[HSE06] LaPa3O4 (Pm-3m): theoretical bandgap = 0.00 eV
[r2SCAN+rVV10] Mg3SbP (P6_3cm): theoretical bandgap = 1.89 eV